LaNiGa3 [I4mm]
functional: mBEEF
ΔHf: -0.71 eV per atom

aluminum niobate [C2/c]
functional: DFT (PBEsol)
ΔHf: -2.89 eV per atom

ordered Hf1.5Zr0.5NS [P3m1]
functional: vdW-DF3-opt1
remark: doubtful: it includes the strain energy of another functional's geometry
ΔHf: -1.81 eV per atom

ordered Sr0.5Ca0.5AgCuSi2 [C222]
functional: MACE-MPA-0 (machine-learned potential)
ΔHf: -0.30 eV per atom

ordered MoGe0.4Si0.6 [P4/mmm]
functional: DFT (PBEsol)
ΔHf: -0.09 eV per atom

YCuZn [Cmcm]
functional: DFT (r2SCAN)
ΔHf: -0.33 eV per atom

W3Ru [Immm]
functional: DFT-LDA
remark: doubtful: it includes the strain energy of another functional's geometry
ΔHf: 0.18 eV per atom

Co2FeSn [P4/mmm]
functional: r2SCAN+rVV10
remark: doubtful: it includes the strain energy of another functional's geometry
ΔHf: -0.03 eV per atom